Compound; Method; Result
O/Pt(1 ML)/Pd(111) (ε = +2%); the mean of r2SCAN and BEEF-vdW; "differential O adsorption energy from 1/2 to 1 ML 0.36 eV; energy of interchanging the first and second layers of the O-covered surface -0.096 eV atom⁻¹"
O/Pt(111) (ε = +7%); HSE06 (free layers: 2, k points: 12, layers: 4); differential O adsorption energy from 1/2 to 1 ML 0.03 eV
chemisorbed oxygen on Mo/W(110) capped with one monolayer of W (+1% strain); the mean of r2SCAN and BEEF-vdW; "differential O adsorption energy from 1/2 to 1 ML -3.59 eV; energy of interchanging the first and second layers of the O-covered surface -0.13 eV atom⁻¹"
O/Os(0001) (ε = +2%); r2SCAN (free layers: 2, k points: 12, layers: 4); differential O adsorption energy from 1/2 to 1 ML -1.86 eV